Within r²SCAN, NiVSe2 (nickel vanadium selenide) in P2_1/m is found to have a saturation magnetization of 0.17 T and a spin polarization ratio at the Fermi level of 80 %. Within r²SCAN, KCu2F8 (potassium copper fluoride) in I422 is found to have a shortest Cu–F bond length of 1.74 Å and a shortest K–F bond length of 2.72 Å.